Calculated properties

corundum (aluminum(III) oxide), ($\mathrm{O_{i}}$ + $\mathrm{C_{Al}}$) complex, 0 charge state, S = 1/2, symmetry close to C1
functional: r2SCAN on HSE06 geometries
remark: this charge is never the stable one
spin population summed over all Al atoms: -0.01 electrons
spin population summed over all C atoms: 0.06 electrons
spin population summed over all O atoms: 0.95 electrons

wurtzite AlN [P63mc], Ge on Al's site, charge 0, spin 1/2, about Cs symmetry
functional: HSE06
remark: this charge is never the stable one
spin population summed over all Al atoms: 0.17 electrons
spin population summed over all Ge atoms: 0.27 electrons
spin population summed over all N atoms: 0.55 electrons